PBEsol gives a (010) slab of ZrRuP (zirconium ruthenium phosphide) [Pnma] (7.7 Å film) an electronic density of states near the Fermi level (within about 0.2 eV) of 0.710 states/eV per atom.
PBE predicts that the (010) surface of NbMo [Cmmm] (6.9 Å film) has an E_vac − EF of 4.64 eV.
revPBE predicts that rutile tungsten dioxide [P42/mnm] has an electronic density of states near the Fermi level (within about 0.2 eV) of 0.267 states/eV per atom.
SevenNet-0 (machine-learned potential) predicts that the (10-10) δ′-niobium nitride surface (7.7 Å film) has a specific surface energy of 1.18 J/m^2.
PBEsol predicts that a substitutional In impurity at the Sn site in a sheet of MoSnHfS6 (1 in 4) (remark: doubtful: the moment doesn't fit the electron count, so bands are partly filled on this k-mesh) has a total spin magnetic moment of the cell of 0.500 μB and a largest local spin magnetic moment μ_spin of 0.222 μB.
PBE gives a neutral vacant Ru site (site 2 of 2) in Ru4Ge3C [R3] (32-atom cell, from the pure elements) a defect formation enthalpy ΔHf of 1.37 eV.
PBE gives the (110) cubic indium nitride surface (5.4 Å film) a mean NN distance of 2.112 Å, a height difference between the highest and lowest nuclei in the film of 3.689 Å and a minimum atomic pair distance r_min of 2.083 Å.
optB88-vdW gives a substitutional Se impurity at the S site (site 5 of 6) in ordered W0.5Mo0.5S1.5Te0.5 [P3m1] (1 in 18) a calculated E_gap (HOMO-LUMO) of 0.000 eV.